DFT results

Q: What does rev-vdW-DF2 give for tetragonal intermetallic Ta₂WAl (P4/mmm)?
A: The density of electronic states g(E) within roughly 0.4 eV on either side of the Fermi level is 0.600 states/eV per atom.

Q: What does HSE06 give for a neutral Pd interstitial (Pdᵢ) in hexagonal intermetallic CaPd₄Al₆ (P6̄m2) (33-site supercell)?
A: The density of electronic states g(E) within roughly 0.4 eV on either side of the Fermi level is 0.266 states/eV per atom.

Q: What does PBEsol give for orthorhombic Zr₈Zn₂CdInC₄ (Imm2)?
A: The density of electronic states g(E) within roughly 0.4 eV on either side of the Fermi level is 0.657 states/eV per atom.

Task: estimate the HSE06 result for a neutral Hf vacancy (V_Hf) (site 3 of 3) in monoclinic hafnium titanium nitride Hf₅TiN₆ (P2/m) (24-site supercell).
Answer: density of electronic states g(E) within roughly 0.4 eV on either side of the Fermi level 0.236 states/eV per atom

Task: estimate the rev-vdW-DF2 result for Cd replacing Au (Cd_Au) (next to 7 Al) in trigonal intermetallic CoAu₃Al₆ (P3m1) (1 of 12 replaced).
Answer: density of electronic states g(E) within roughly 0.4 eV on either side of the Fermi level 0.269 states/eV per atom

Task: estimate the GAM result for rhombohedral tantalum titanium carbide Ta₅Ti₂C₇ (R3̄m).
Answer: density of electronic states g(E) within roughly 0.4 eV on either side of the Fermi level 0.306 states/eV per atom

Q: What does HSE12s give for rhombohedral molybdenum ruthenium nickel silicide Mo₂RuNiSi₂ (R3m)?
A: The density of electronic states g(E) within roughly 0.4 eV on either side of the Fermi level is 0.332 states/eV per atom, the spin polarization near the Fermi level is 87.64 % and the maximum site-projected spin moment is 1.357 μB.

Q: What does vdW-DF-cx give for Sc replacing W (Sc_W) (site 1 of 2) in trigonal niobium tungsten molybdenum telluride NbW₂MoTe₈ (P3m1) (1 of 6 replaced)?
A: The density of electronic states g(E) within roughly 0.4 eV on either side of the Fermi level is 0.459 states/eV per atom.

Q: What does PBEsol give for tetragonal intermetallic Ru₃RhAl₄ (I4/mmm)?
A: The density of electronic states g(E) within roughly 0.4 eV on either side of the Fermi level is 0.610 states/eV per atom.

Q: What does BEEF-vdW give for triclinic intermetallic TiTaNb₃ (P1̄)?
A: The density of electronic states g(E) within roughly 0.4 eV on either side of the Fermi level is 1.453 states/eV per atom.

Task: estimate the r²SCAN result for a neutral Pd vacancy (Vac_Pd) in tetragonal intermetallic VPd₂Au₂ (I4/mmm) (25-site supercell).
Answer: density of electronic states g(E) within roughly 0.4 eV on either side of the Fermi level 0.731 states/eV per atom

Q: What does PBEsol give for tetragonal intermetallic Sr₂AuZn₄Al₃ (P4̄m2)?
A: The density of electronic states g(E) within roughly 0.4 eV on either side of the Fermi level is 0.433 states/eV per atom.